Simulation summary

- Nb3Ru6AlAg2 (#71): TM (remark: doubtful: it includes the strain energy of another functional's geometry) formation energy per atom -0.1 eV/atom
- Ge4Sn2STe5 (P3m1): r2SCAN meta-GGA formation energy per atom -0.1 eV/atom
- Na2PbZn2S4 (#12): HSE06 hybrid DFT formation energy per atom -0.9 eV/atom
- Ag2MgSnSe2Te2 (#5): HSE06 hybrid DFT formation energy per atom -0.5 eV/atom
- Hf5C4O (#71): DFT (PBEsol) formation energy per atom -1.4 eV/atom
- Fe8Pt (#139), ferromagnetic order: DFT (PBEsol) formation energy per atom 0.0 eV/atom
- Nb8CuNi3Ga12 (R-3m): BEEF-vdW formation energy per atom -0.4 eV/atom
- Sc4AsSb2Bi (P2/m): MACE-MPA-0 (machine-learned potential) formation energy per atom -0.9 eV/atom
- Fe3Co4Si (I4/mmm): PET-OMat-S (machine-learned potential) formation energy per atom -0.2 eV/atom
- K2O (P42/mnm): DFT-LDA (remark: doubtful: it includes the strain energy of another functional's geometry) formation energy per atom -1.4 eV/atom; vs measured: K2O (anti-fluorite, Fm-3m): formation enthalpy = -86.4 kcal/mol (298 K)
- Sr4PdCuZn2 (#174): r2SCAN meta-GGA formation energy per atom -0.3 eV/atom
- Y3ZrIr2Rh2 (#99): DFT (PBEsol) formation energy per atom -0.8 eV/atom
- In7P4As3 (R3m): DFT (PBEsol) formation energy per atom -0.2 eV/atom
- Pb3Nb2TiO9 (#164): DFT (PBEsol) formation energy per atom -2.2 eV/atom
- Cs2RhF5 (#123): WC (remark: doubtful: it includes the strain energy of another functional's geometry) formation energy per atom -2.4 eV/atom
- orthorhombic perovskite YbGaO3: DFT (PBEsol) (remark: doubtful: a missing or small moment may come from starting with too little spin, or none) formation energy per atom -2.4 eV/atom